Calculated properties

formula; system; functional; absolute value of the imaginary frequency [cm^-1]; r_W–Si (extra reactant–reactant bond) [Å]; Mayer bond index of the additional W–Si bond joining the two reactants; Hirshfeld charge of the first reactant fragment [e]
activated complex through which WH(O)Cl3 and SiH4 exchange ligands in the gas phase to form WH2(O)Cl2 and SiH3Cl; S = 0 pathway; ωB97X-V; 204; 3.11; 0.22; -0.06